First-principles data

DFT-PBEsol gives the (112̄0) surface plane of indium gallium aluminum arsenide InGaAlAs₃ (P3m1) (6.2 Å thick layer) an electron affinity (EA) of 4.83 eV.
DFT-r2SCAN gives the (100) surface plane of magnesium cadmium sulfide Mg₂Cd₃S₅ (I4̄m2) (6.1 Å thick layer) a γ_surf of 0.57 J m⁻².
DFT-PBEsol gives AcCN₂F (P2₁/m) a lowest ω_opt(Γ) (< 0 if imaginary) of 81.68 cm^-1.
DFT-HSE06 predicts that Vac_Nb⁰ (next to 3 Nb, 1 Se and 5 Te) in Nb₄GaTe₆Se₂ (Imm2) (26 atoms/cell) has an average DOS within approximately ±0.4 eV of the Fermi level of 0.383 states/eV per atom.
rev-vdW-DF2 predicts that Ga substituting for Al (next to 6 Rh and 2 Ru) in RuRh5Al6 (Immm) (1 in 12) (remark: doubtful: it includes the strain energy of another functional's geometry) has a substitution energy of 0.78 eV.
HSE06+D3 predicts that an ultrathin sheet of niobium trisulfide-I (P1̄) (number of layers: 2) has an energy of cleavage of 0.29 J m⁻².
DFT-PBEsol predicts that the (110) surface plane of HfZrAg₂ intermetallic (P4mm) (7.3 Å thick layer) has a γ_surf of 1.75 J m⁻².
DFT-r2SCAN predicts that Ca5Mg4Al (P4/mmm) has a unit-cell edge length a of 3.901 angstrom and a unit-cell parameter c of 19.74 angstrom.
DFT (LDA) gives Pt_Au⁰ in Ca₂PtAu intermetallic (Amm2) (24 atoms/cell) an average DOS within approximately ±0.4 eV of the Fermi level of 0.359 states/eV per atom.
HISS predicts that the (100) surface plane of cesium nickel chloride Cs₂NiCl₅ (I4mm) (18.0 Å thick layer) has a largest atomic spin magnetic moment of 1.075 μ_B.
DFT-r2SCAN predicts that Cu2HfSe3 (C2/m) has an average volume per atom of 20.9 Å^3/atom.
DFT-PBEsol gives Bi_Sn (4-fold site) in La₂Rh₄GaSn₃ intermetallic (C222) (substitution level 1/9) an average DOS within approximately ±0.4 eV of the Fermi level of 0.671 states/eV per atom.
HISS predicts that La₇NdRh₂Ag₆ intermetallic (Fmm2) has a calculated bandgap of 0.00 eV.
DFT-HSE06 predicts that the (010) surface plane of Ag₂TeS₃ (Cc) (5.7 Å thick layer) has a nearest-neighbor distance averaged over all atoms of 2.410 angstrom, an extent of the slab's atomic coordinates along the surface normal of 4.801 angstrom and a closest atom–atom distance of 2.347 angstrom.
DFT-PBEsol gives W_Nb (site 2 of 2) in hafnium niobium molybdenum nitride HfNb₂Mo₃N₆ (P312) (substitution level 1/6) an average DOS within approximately ±0.4 eV of the Fermi level of 0.389 states/eV per atom.
r²SCAN+SOC predicts that C_Si⁰ in TaSiC₂ (P4̄m2) (relative to the pure elements, supercell of 32 atoms) has a formation energy E_f of 4.76 eV.